K2TlBr3 (space group Immm) by MACE-MPA-0 (machine-learned potential) => bulk modulus B 15 GPa
Mg15Si (space group P-6m2), neutral magnesium monovacancy (V_Mg) (site 2 of 5), 48-atom cell, Si-rich by r2SCAN => defect formation energy 0.89 eV
Cr2AgS4 (space group I4_1/amd), neutral helium in an interstitial position (He_i), 28-atom cell by HSE06 (remark: doubtful: the cell's symmetry or starting geometry may have kept it from a lower structure) => highest spin moment of any atom 3.017 Bohr magnetons
Cu7Al3 (100) surface (space group C2/m), 12.8 Å film by r²SCAN+D4 => workfunction 4.29 eV
Pd3AgS4 (space group P42/m), N substituting for S, 1 in 16 by HSE06 (remark: doubtful: it includes the strain energy of another functional's geometry) => substitution energy E_sub 3.71 eV
W4Ir5Zn (space group P4/mmm), neutral carbon in an interstitial position (C_i), 40-atom cell by PBEsol => average DOS within approximately ±0.4 eV of the Fermi level 0.466 states/eV per atom
InGaAl2N4 (space group I-42m), silicon substitutional on aluminum (Si_Al), 1 in 8 by SOGGA (remark: doubtful: it includes the strain energy of another functional's geometry) => substitution energy E_sub 1.40 eV
BaMgAuGa2 (100) surface (space group Imm2), 6.7 Å film by r2SCAN => mean nearest-neighbor separation 2.779 Å, vertical distance between the film's topmost and bottommost nuclei 4.512 Å, minimum nearest-neighbour distance 2.563 Å
BaCuBi (space group P-6m2), (11-20) surface, 9.3 Å film by HISS => calculated energy band gap 0.90 eV
SrMnTeO6 (space group P312) by r2SCAN => conduction-band effective mass 1.05 m_e
CuPN2 (space group I-42d), B substituting for P, 1 in 8 by r2SCAN => a-axis lattice constant 4.432 Å, lattice parameter c 7.640 Å, mean dopant–neighbour distance over the 4 closest atoms 1.585 Å, per-atom volume change ΔV/V0 -1.971 %
Ba3SnN (space group P63/mmc), (11-20) surface, 15.1 Å film by PET-OMAD-S (machine-learned potential) => E_surf 0.33 J m⁻²
AuCu (001) surface (space group I4_1/amd), 12.0 Å film by PBEsol (remark: doubtful) => average DOS within approximately ±0.2 eV of the Fermi level 0.380 states/eV per atom
ZrReS4, two-dimensional structure by r2SCAN => a-axis lattice constant 6.778 Å, cell parameter along the b axis 11.95 Å, thickness d from the bottommost to the topmost atom 3.235 Å
Ag4AlGa (space group Pmc2_1) by WC (remark: doubtful: it includes the strain energy of another functional's geometry) => ΔEf -0.07 eV/atom
YbCu2 (space group P63/mmc), Mn substituting for Cu (site 1 of 2), 1 in 24 by r2SCAN => highest spin moment of any atom 3.794 Bohr magnetons
Ba8Pd3P (space group R-3m), S substituting for P, 1 in 4 by r2SCAN => a-axis lattice constant 9.299 Å, lattice parameter c 22.92 Å, mean dopant–neighbour distance over the 6 closest atoms 3.175 Å, per-atom volume change ΔV/V0 -0.506 %
Mg12AuIn3 (space group P4/mmm), Tl substituting for In (site 1 of 2), 1 in 6 by HSE06 => substitution energy E_sub 0.17 eV
CoCu8 (001) surface (space group I4/mmm), 7.1 Å film by HSE12s (remark: doubtful: it includes the strain energy of another functional's geometry) => E_surf 1.31 J m⁻²
TiRu4Ge3 (space group I4/mmm), scandium substitutional on titanium (Sc_Ti), 1 in 4 by r2SCAN => average DOS within approximately ±0.4 eV of the Fermi level 0.185 states/eV per atom
SrMgIn3 (100) surface (space group I-4m2), 4.7 Å film by HISS (remark: doubtful: it includes the strain energy of another functional's geometry) => E_surf 0.70 J m⁻²
Cd4ZnSe2S3 (space group P1) by HSE06 => enthalpy of mixing ΔH_mix from the I-4 end members Cd4ZnS5 and Cd4ZnSe5 3.909 meV atom⁻¹
MgHgZn2Se4 (space group I-4) by r2SCAN => conduction-band effective mass 0.12 m_e
ZnMoO4 (zinc molybdate) (space group P2/c), rhenium substitutional on zinc (Re_Zn), 1 in 4 by r²SCAN+D3(BJ) (remark: doubtful: differences from other cells or methods may come from unequal k-meshes, smearings or other settings) => highest spin moment of any atom 1.337 Bohr magnetons
Bi2OSF2 (space group Pmc21), Sn substituting for Bi (7-fold site), 1 in 8 by HSE06+D3(BJ) (remark: doubtful) => calculated largest spacing between adjacent energy levels near the Fermi level 1.341 eV
Y2PdAs2 (space group P63mc), (11-20) surface, 4.2 Å film by r2SCAN => calculated energy band gap 0.78 eV
ZnTiNb2O8 (space group P2), neutral titanium on the niobium site (Ti_Nb) (4-fold site), 24-atom cell, from the pure elements by HSE06 (remark: doubtful: it includes the strain energy of another functional's geometry) => defect formation energy 2.04 eV
CaCuIn2 (010) surface (space group Cmcm), 10.6 Å film by r2SCAN => average DOS within approximately ±0.2 eV of the Fermi level 0.347 states/eV per atom
2H-tantalum(IV) sulfide, chlorine substitutional on sulfur (Cl_S), 1 in 16 by HSE03 (remark: doubtful: the cells may differ in a second way, such as a distortion that only some of them made, so their differences needn't come from the stated change) => average DOS within approximately ±0.4 eV of the Fermi level 0.411 states/eV per atom
Zr2MoSi6 (001) surface (space group C222), 6.7 Å film by PET-OMat-S (machine-learned potential) => E_surf 1.41 J m⁻²
Re2SSe3 (space group P-1), two-dimensional structure, 3 layers by HSE06+D3 => electron affinity (EA) 3.90 eV
Rh2As2TeSe (space group P2_1) by PET-OMAD-S (machine-learned potential) => ΔEf -0.53 eV/atom